Simulation summary

crystal & symmetry & system & theory & remark & result \\
\hline
BaAgSn & P4/nmm & (100) surface, 4.9 Å film & HSE06 & doubtful: it includes the strain energy of another functional's geometry & E_surf 0.53 J/m^2 \\
MAX-phase GaTi2C(10-10) & - & 13.2 Å thick film & r2SCAN+rVV10+SOC & - & density of states within about 0.2 eV of the Fermi energy 0.496 states/eV per atom \\
Cu6Au5Ni(010) & Cmmm & 5.8 Å thick film & r2SCAN & - & E_surf 1.28 J/m^2 \\
In3Ag2RhLa3 & P31m & neutral Vac_{Ag}, 27 atoms/cell & r2SCAN & - & avg. 1NN radial relaxation around the defect (+ outward, − inward) -0.016 Å; maximum change in position of a host atom 0.060 Å \\
NaClF2(10-10) & R-3m & 8.6 Å thick film & HSE06 & doubtful: it includes the strain energy of another functional's geometry & E_surf 0.28 J/m^2 \\
PtRh & I4_1/amd & neutral Vac_{Pt}, supercell of 32 atoms, under platinum-rich conditions & HSE06 & doubtful: it includes the strain energy of another functional's geometry & defect formation enthalpy ΔHf 1.38 eV \\
SnPb2SSe2(11-20) & P-3m1 & 4.2 Å thick film & HSE06 & - & calculated Eg (direct) 2.037 eV \\
Ba4TeI4(110) & C2/m & 9.2 Å thick film & BEEF-vdW & - & CBM depth below vacuum 2.78 eV \\
Al3CuAg4(110) & P2/m & 12.3 Å thick film & MACE-MPA-0 (machine-learned potential) & - & E_surf 0.72 J/m^2 \\
AlCdSbTe & R3m & Zn_{Cd}, 1-in-7 replacement & MACE-MPA-0+D3(BJ) (machine-learned potential) & - & substitution energy E_sub -0.07 eV \\
Hg3SSe2 & Cc & - & PBEsol & - & lowest zone-centre optic mode frequency (negative when imaginary) 21.98 cm^-1 \\
Ti2HfGeO8 & Pmm2 & N_{O} (site 6 of 8), 1-in-32 replacement & HSE06 & doubtful: it includes the strain energy of another functional's geometry & substitution energy E_sub 4.70 eV \\